Computed values

Sr2IrAl2 [No. 12] was studied in HSE06, where its E_f equals -0.44 eV/atom.